Task: estimate the r²SCAN result for Al$_{7}$O$_{9}$ [P2$_{1}$/m].
Answer: magnetic moment 0.00 μB/atom

Task: estimate the r2SCAN+rVV10 result for the (110) surface of HfRuTe [F-43m].
Answer: surface energy 1.69 J/m2

Q: What does optB86b-vdW give for AsTe$_{2}$ [P-3m1]?
A: The formation energy is 0.05 eV/atom.

Q: What does HSE06 give for Cs$_{3}$Sn$_{2}$Cl$_{7}$ [I4/mmm]?
A: The theoretical band gap is 1.76 eV.

Q: What does r²SCAN give for the (1 0 0) Cr$_{3}$Te$_{4}$ surface [I-43m]?
A: The adsorption energy of O by r2SCAN is 1.07 eV.

Q: What does r²SCAN give for the (1 1 0) iron mononitride surface [F-43m] (slab: large)?
A: The adsorption energy of H by r2SCAN is -0.97 eV, the adsorption energy of S by r2SCAN is -0.57 eV and the adsorption energy of H less that of S by r2SCAN is -0.40 eV.

Task: estimate the HSE06 result for HgSi$_{2}$O$_{4}$ [R-3m].
Answer: formation energy -2.48 eV/atom

Task: estimate the PBEsol result for KAg$_{3}$GaTa$_{3}$O$_{12}$ [P2$_{1}$/m] (remark: the magnetic order is undecided).
Answer: magnetic moment 0.10 μB/atom

Task: estimate the r2SCAN+rVV10 result for Ca8(OH)14Te·H2O [Cm].
Answer: volume 12.2 Å³/atom

Q: What does r2SCAN+rVV10 give for NaPtGa2 [P-3m1]?
A: The volume is 17.9 Å³/atom.

Q: What does HSE06 give for Cu2GaBTe4 [I-42m]?
A: The theoretical least direct gap is 0.50 eV.

Task: estimate the r²SCAN result for strontium oxyorthosilicate [P6$_{3}$mc].
Answer: density 4.31 g/cm³, energy above competing phases 44 meV/atom and cohesive energy 5.88 eV/atom

Task: estimate the r²SCAN result for CuGaSiTe$_{4}$ [I-4].
Answer: electronic permittivity by r2SCAN 10.19

Q: What does HSE06 give for SrO2 [Pna21]?
A: The theoretical band gap is 5.53 eV.

Q: What does r2SCAN+rVV10 give for CaSn$_{2}$Se$_{5}$ [Cmcm]?
A: The volume is 25.4 Å³/atom.

Task: estimate the r²SCAN result for Nb31CrGe15B [Cm].
Answer: volume 16.8 Å³/atom

Q: What does r2SCANh give for In$_{2}$(CN$_{2}$)$_{3}$ [P312]?
A: The theoretical least direct gap is 2.44 eV, the density is 3.78 g/cm³ and the energy above competing phases is 25 meV/atom.

Q: What does r²SCAN give for VFeCuB$_{6}$ [P6$_{3}$/mmc]?
A: The volume is 8.0 Å³/atom.

Q: What does HSE06 give for Tl$_{2}$Ge$_{2}$O$_{5}$ [C2] (carriers: electrons)?
A: The electron mass in HSE06, in the lightest direction is 0.91 mₑ, the electron mass in HSE06, in the heaviest direction is 1.78 mₑ, the assured density-of-states mass of the electrons in HSE06 is 1.19 mₑ, the complexity factor of the electrons in HSE06 is 1.1, the assured complexity factor of the electrons in HSE06 is 1.1 and the least vertical distance from the electrons' band to the next, near its edge, in HSE06 is 0.87 eV.

Task: estimate the r²SCAN result for Cs3Cu3Mg2ZnTe6 [Imm2].
Answer: theoretical band gap 1.50 eV

Q: What does r²SCAN give for BaLa$_{2}$Sc$_{2}$Si$_{2}$S [P4/mmm]?
A: The theoretical band gap is 0.00 eV.

Task: estimate the r2SCAN+rVV10 result for the (1 1 0) Zn$_{3}$OF$_{4}$ surface [Cmcm] (remark: about 0.3 eV more on a face of like energy).
Answer: semilocal ionisation energy 7.02 eV and semilocal electron affinity 4.02 eV

Task: estimate the r²SCAN result for dicobalt germanide [Pnma].
Answer: largest atomic moment 1.20 μB, magnetisation 0.58 T, size of the spin polarisation at Fermi level 45 % and lead of parallel spins over the best other order 5 meV per magnetic atom

Q: What does r²SCAN give for the (11-26) LaThB$_{4}$C$_{2}$ surface [R-3m]?
A: The work function is 2.91 eV.

Task: estimate the evGW0 result for Ni2W(CN)8 [I4/mcm, tetragonal].
Answer: theoretical band gap 3.16 eV

Task: estimate the r²SCAN result for the (110) surface of MnFe4Si3 [Im-3m].
Answer: surface energy 2.14 J/m2

Q: What does HSE06 give for ditantalum pentoxide [Pmmn]?
A: The theoretical band gap is 3.85 eV.
When Ta2O5 (phase not stated) is measured, the band gap is 3.85 eV (crystalline).

Q: What does r²SCAN give for SrY$_{4}$Si$_{3}$O$_{13}$ [P6$_{3}$]?
A: The magnetic moment is 0.00 μB/atom.

Task: estimate the r²SCAN result for K$_{10}$NaLa$_{9}$H$_{2}$O$_{18}$ [C2/m].
Answer: bulk modulus 61 GPa

Task: estimate the r²SCAN result for the (0 0 1) Mg$_{2}$Zr$_{3}$N$_{5}$ surface [I4/mmm].
Answer: work function 2.34 eV

Q: What does r²SCAN give for RbLi2TaSi4O12 [C2, monoclinic]?
A: The formation energy is -2.92 eV/atom.

Q: What does r2SCAN+rVV10 give for TbLu3Br6 [P2/m]?
A: The shear modulus is 16 GPa and the Young's modulus is 39 GPa.